First-principles data

With scalar-relativistic r2SCAN, we obtain for a single gas-phase pair of neutral F and S atoms (classical trajectories on the repulsive branch of the lowest potential curve found, at the stated c.m. energy) (remark: not checked against measurements) a cross section for momentum transfer at an energy of 100 eV of 2.05 Å², a cross section for momentum transfer at an energy of 300 eV of 1.23 Å², a cross section for momentum transfer at an energy of 1000 eV of 0.526 Å² and a cross section for momentum transfer at an energy of 3000 eV of 0.210 Å². With DFT (r2SCAN), we obtain for Zn interstitial migration in CuAu-I ordered InGaAs2 (space group P-4m2) (an ordered alloy, path: the lowest for long-range travel within one plane, charge +2) (remark: a rival form or path lies close; not checked against measurements) a migration barrier at a hydrostatic volumetric strain of -1.5% of 0.702 eV, a migration barrier at a hydrostatic volumetric strain of +1.5% of 0.749 eV, a diffusion barrier at -2% equibiaxial strain in the (001) plane of 0.676 eV, a diffusion barrier at +2% equibiaxial strain in the (001) plane of 0.743 eV, a migration energy at -1% strain under uniaxial stress along [100] of the tetragonal cell, most favorable orientation of 0.713 eV and a migration energy at +1% strain under uniaxial stress along [100] of the tetragonal cell, most favorable orientation of 0.731 eV. Calculations on thiophene adsorbed on hydroxylated monoclinic HfO2(-111), with 2.3 terminal OH and 2.3 bridging OH per nm² (molecular adsorbate, areal density 0.76 nm⁻²) with rev-vdW-DF2//r2SCAN+rVV10 (remark: not checked against measurements) yield an adsorption energy E_ads (negative = exothermic) of -0.70 eV. With r2SCAN-D4//ωB97X-D3(BJ), we obtain for the gas-phase dissociative ionization e⁻ + BH2(NH2) → BH(NH2) + H⁺ + 2 e⁻ (remark: not checked against measurements) a thermodynamic threshold energy at 0 K of 17.90 eV. With B2GP-PLYP-D3(BJ)//ωB97X-D3(BJ), we obtain for the gas-phase dissociative ionization e⁻ + SiMe(NCO) → SiMe⁺ + NCO + 2 e⁻ (remark: not checked against measurements) a thermodynamic threshold energy at 0 K of 11.86 eV. Calculations on gaseous SnMe(NMe2)3⁻ (doublet, anion of: tris(dimethylamido)(methyl)tin) with ωB97X-D3(BJ) yield a center–ligand internuclear distance R(Sn–C) of 2.182 angstrom, a shortest Sn–N bond length (central atom to ligand) of 2.078 angstrom, a longest center-to-ligand Sn–N distance of 2.202 angstrom, a smallest angle between Sn–C and Sn–N bonds at the same Sn atom of 95 deg, a maximum C-Sn-N angle of 100 deg and a smallest angle subtended at tin by two bonded nitrogen atoms of 89 deg. Calculations on gaseous RuCpH(CO)2 (name: dicarbonyl(cyclopentadienyl)hydridoruthenium) with ωB97M-V//ωB97X-D3(BJ) (remark: not checked against measurements) yield a vertical ionization potential of 8.37 eV and an adiabatic IE of 7.73 eV. With DFT (r2SCAN), we obtain for an O atom (bonded to 1 In and 2 Ga; 3.63 Å from the defect) at an O vacancy holding two H (charge 0; as two H on metals; the missing O was bonded to 2 In and 2 Zn; nearest metals In at 2.0 Å, Zn at 2.2 Å, In at 2.3 Å, Zn at 2.5 Å and Zn at 3.5 Å) in a-InGaZnO4 (low density, 5.53 g/cc) (remark: such values missed their lab check; a learned potential made the glass) an oxygen-17 quadrupolar coupling C_Q of 3.93 MHz and an electric field gradient asymmetry parameter of 0.29. With r2SCAN ΔSCF on HSE06 geometries, we obtain for an O atom (bonded to 2 Si at 1.69 to 1.70 Å and 1 Hf at 2.33 Å; 0.6 Å into the amorphous SiO2 from the interface) in a stack of m-HfO2(001) on a-SiO2 (remark: atoms' shifts narrowly missed their lab check; one small model of the interface; includes this model's interface dipole) an O 1s core-electron binding energy (CEBE) minus its mean inside the monoclinic HfO2 of 2.14 eV. With optB88-vdW//rev-vdW-DF2, we obtain for the reaction Cu(acac)2* → Cu(CH3C(O)CHC(CH2)O)(acac)* + H* on Al-terminated θ-CuAl2(001) precovered with 2.7 CH3CH(CH2)CH3 per nm² (1.83 nm² cell, acac: acetylacetonate) (remark: the same calculation in rev-vdW-DF2 missed its lab check on clean surfaces' barriers; the surface itself rearranges; the search may have missed a lower arrangement of the layer) an apparent activation barrier, referenced to the gas-phase reactant of -3.41 eV. With rev-vdW-DF2, we obtain for one Hf atom filling a single Mo vacancy 1.1 Å beneath the Si-terminated (112) facet of tetragonal-phase MoSi2 (remark: this method missed its lab check on pure metals) a substitutional energy of Hf at the Mo site (μ_Hf and μ_Mo from the pure solids) of 0.38 eV and an E_seg (vs. equivalent site 5.0 Å deep, negative when this site is preferred) of -0.69 eV. Calculations on the gas-phase reaction CrF4 → CrF3 + F with a collision-limit estimate on PBE0-D3(BJ) (remark: not checked against measurements) yield an upper-bound log10 k(p→∞) at 200 °C, with k in s⁻¹ of -21.8, an upper-bound log10 k(p→∞) at 300 °C, with k in s⁻¹ of -15.0 and an upper-bound log10 k(p→∞) at 400 °C, with k in s⁻¹ of -10.1.